Computed values

formula; theory; shortest film–substrate distance [Å]; dipole-induced potential shift at the interface [eV]
cubic NbN(100) deposited on cubic Mg₃P₂(100); r2SCAN+rVV10; 2.11; 0.488